Compound, Space group, Case, Theory, Result
orthorhombic intermetallic TiNbMo6, Amm2, "neutral Mo vacancy (site 4 of 4), 32-atom cell", DFT-LDA, density of states N(E) averaged over approximately EF ± 0.4 eV 0.736 states/eV per atom
trigonal hafnium tantalum niobium carbide Hf3Ta2NbC6, P-3m1, "Pb at the Hf position (site 2 of 2), 1 in 9", r²SCAN+SOC, density of states N(E) averaged over approximately EF ± 0.4 eV 0.278 states/eV per atom
tetragonal ordered Hf0.5Ti1.5IrAl8, I4mm, -, TM, density of states N(E) averaged over approximately EF ± 0.4 eV 0.440 states/eV per atom
L12 Ni3Sn, Pm-3m, -, r2SCAN meta-GGA, density of states N(E) averaged over approximately EF ± 0.4 eV 0.765 states/eV per atom
Sr2FeCoN4, Cmc21, -, DFT-LDA, density of states N(E) averaged over approximately EF ± 0.4 eV 0.592 states/eV per atom
tetragonal strontium ruthenium phosphide SrRuP, P4/nmm, -, optB88-vdW, density of states N(E) averaged over approximately EF ± 0.4 eV 0.553 states/eV per atom
monoclinic lanthanum iridium palladium telluride La4IrPdTe2, P2/m, "neutral Te-on-Ir antisite defect, 32-atom cell", vdW-DF3-opt2, density of states N(E) averaged over approximately EF ± 0.4 eV 0.664 states/eV per atom
monoclinic Cu, C2/m, -, r²SCAN+rVV10, density of states N(E) averaged over approximately EF ± 0.4 eV 0.274 states/eV per atom
tetragonal intermetallic YScAgCu, P4mm, "Cd at the Cu position, 1 in 8", DFT-LDA, density of states N(E) averaged over approximately EF ± 0.4 eV 0.889 states/eV per atom
Pt5S4Se3Te3, P1, -, HISS, density of states N(E) averaged over approximately EF ± 0.4 eV 0.127 states/eV per atom
Ba7Al13, P-3m1, "Hg substituting for Al (11-fold site), 1 in 26", optPBE-vdW, density of states N(E) averaged over approximately EF ± 0.4 eV 0.497 states/eV per atom
CoTeI, Pmmn, "neutral I vacancy, 24-atom cell", DFT-LDA, density of states N(E) averaged over approximately EF ± 0.4 eV 0.814 states/eV per atom
Ti10Si7, P-31m, "neutral Si interstitial, 34-atom cell", r2SCAN meta-GGA, density of states N(E) averaged over approximately EF ± 0.4 eV 0.615 states/eV per atom
hexagonal tantalum niobium tungsten sulfide TaNb2WS8, P-6m2, "neutral Ta vacancy, 48-atom cell", GFN1-xTB (tight binding), density of states N(E) averaged over approximately EF ± 0.4 eV 0.686 states/eV per atom
rhombohedral lithium strontium iridium oxide LiSr3IrO6, R-3c, "Ni at the Ir position, 1 in 4", vdW-DF-cx, density of states N(E) averaged over approximately EF ± 0.4 eV 0.305 states/eV per atom; spin polarization near EF -44.57 %; total spin moment ms of the cell 6.998 μ_B; maximum site-projected spin moment 1.215 μ_B
tetragonal intermetallic MgHf2Ga9, P4/mmm, "neutral Ga-on-Hf antisite defect, 24-atom cell", EV93, density of states N(E) averaged over approximately EF ± 0.4 eV 0.402 states/eV per atom
Ti2TaAg3Al6, I4mm, -, HSE06 hybrid DFT, density of states N(E) averaged over approximately EF ± 0.4 eV 0.432 states/eV per atom
SrCuMnSe3, Cmcm, "neutral Mn vacancy, 36-atom cell", DFT (PBEsol), density of states N(E) averaged over approximately EF ± 0.4 eV 0.382 states/eV per atom; spin polarization near EF 54.10 %; total spin moment ms of the cell 17.25 μ_B; maximum site-projected spin moment 3.735 μ_B
tetragonal vanadium nickel silicide VNi6Si, P4/mmm, "neutral Ni-on-Si antisite defect, 32-atom cell", r²SCAN+rVV10, density of states N(E) averaged over approximately EF ± 0.4 eV 0.781 states/eV per atom; spin polarization near EF -9.96 %; total spin moment ms of the cell 1.104 μ_B; maximum site-projected spin moment 0.735 μ_B
orthorhombic intermetallic Ba2Ag3Al4Sn, C222, "Ge at the Al position (site 3 of 3), 1 in 12", DFT (PBEsol), density of states N(E) averaged over approximately EF ± 0.4 eV 0.515 states/eV per atom
Ca2PtPd3Ga4, C222, -, GAM, density of states N(E) averaged over approximately EF ± 0.4 eV 0.468 states/eV per atom
tetragonal intermetallic Pd2AgSn, P4/mmm, "Pt at the Pd position (next to 8 Pd and 4 Sn), 1 in 16", r2SCAN meta-GGA, density of states N(E) averaged over approximately EF ± 0.4 eV 0.466 states/eV per atom
tetragonal vanadium ruthenium silicide VRu4Si3, P4/mmm, -, r2SCAN meta-GGA, density of states N(E) averaged over approximately EF ± 0.4 eV 0.364 states/eV per atom; spin polarization near EF 73.44 %; maximum site-projected spin moment 1.147 μ_B
orthorhombic intermetallic Nb5Ir7, Pmm2, "Cu at the Ir position (site 5 of 5), 1 in 14", DFT (PBEsol), density of states N(E) averaged over approximately EF ± 0.4 eV 0.814 states/eV per atom
trigonal intermetallic Pd7Cu4Ga, P-3m1, "Rh at the Pd position (next to 6 Cu and 8 Pd), 1 in 21", HSE06 hybrid DFT, density of states N(E) averaged over approximately EF ± 0.4 eV 0.360 states/eV per atom
orthorhombic intermetallic Fe3Co2Ni7, Amm2, -, HSE03, density of states N(E) averaged over approximately EF ± 0.4 eV 0.239 states/eV per atom; spin polarization near EF -16.79 %; maximum site-projected spin moment 3.382 μ_B
Hf2Pt9Zn, P4/mmm, "Pd substituting for Pt (site 2 of 4), 1 in 18", r2SCAN meta-GGA, density of states N(E) averaged over approximately EF ± 0.4 eV 0.501 states/eV per atom
hexagonal titanium aluminum phosphide Ti6Al2P, P-62m, -, DFT (PBEsol), density of states N(E) averaged over approximately EF ± 0.4 eV 0.939 states/eV per atom
rhombohedral intermetallic LaAu4ZnAl2, R-3m, "Ga at the Zn position, 1 in 4", r2SCAN meta-GGA, density of states N(E) averaged over approximately EF ± 0.4 eV 0.385 states/eV per atom
monoclinic intermetallic Pd2Au7CuSn6, Pm, "Ag at the Au position (site 6 of 7), 1 in 14", r2SCAN meta-GGA, density of states N(E) averaged over approximately EF ± 0.4 eV 0.334 states/eV per atom
tetragonal lanthanum rhodium aluminum germanide La2Rh4AlGe3, P-4m2, "neutral Al vacancy, 40-atom cell", HSE06 hybrid DFT, density of states N(E) averaged over approximately EF ± 0.4 eV 0.487 states/eV per atom
Ag4Al7, P1, "neutral Ag vacancy (site 4 of 4), 33-atom cell", HISS, density of states N(E) averaged over approximately EF ± 0.4 eV 0.275 states/eV per atom